Calculated properties

- HfGeTe4 (space group Pmn21): G0W0@r²SCAN (with r²SCAN's spin-orbit coupling added) calculated smallest direct gap from G0W0 with spin-orbit coupling 1.10 eV, smallest vertical gap minus band gap by single-shot GW including spin-orbit effects 0.06 eV